Calculated properties

When Mn2CrB6 [P6/mmm] is calculated with DFT-PBEsol, the minimum optical phonon frequency ω_min at the Γ point (imaginary modes negative) is 146.0 cm-1.
When cubic antiperovskite Ca3GeO [Pm-3m] (+3% biaxial strain in the (001) plane) is calculated with DFT-PBEsol, the reflectance (589 nm) is 38.59 %, the optical constant n at 589 nm is 3.320, the 589 nm extinction coefficient is 1.721, the optical constant n at 193 nm is 0.927 and the 193 nm extinction coefficient is 1.606.
We ran DFT-PBEsol on ZnWSe4 [Cc] and found that its ΔEf is -0.23 eV/atom.
We ran DFT-HSE06 on FeOI [P2/c] and found that its calculated VBM–CBM gap is 1.27 eV.
We ran DFT-PBEsol on TaV3B4 [P-1] and found that its V/N is 9.5 A^3/atom.
When TiIrCu4 [F-43m] is calculated with HISS, the average DOS within approximately ±0.2 eV of the Fermi level is 0.640 states/eV per atom.
When ScZrP2 [R-3m] (+1.2% [0001] uniaxial strain) is calculated with PET-MAD-S 1.6 (machine-learned potential), the V/N is 18.8 A^3/atom.
We ran DFT-PBEsol on NiCO3 (nickelous carbonate) [R-3c] (remark: not the ground state) and found that its electron band mass is 2.50 m_e.
We ran HSE06+D3 on C4Cl4S3 [P-1] (3 GPa) and found that its electron band mass is 1.07 m_e.
We ran PBEsol+SOC on Pd3Se4 [Fd-3m] (on the lattice of Mn3Se4) and found that its average DOS within approximately ±0.4 eV of the Fermi level is 0.555 states/eV per atom.
When Ir3Au [I4/mmm] (on the lattice of Ir3Rh) is calculated with DFT (LDA), the average DOS within approximately ±0.2 eV of the Fermi level is 1.017 states/eV per atom.
When NaLiV2Se3S [C2/m] (+3% biaxial strain in the (001) plane, other dimensions held) is calculated with DFT-r2SCAN (remark: doubtful: the gap is so narrow that the bands may be inverted), the electron band mass is 0.89 m_e.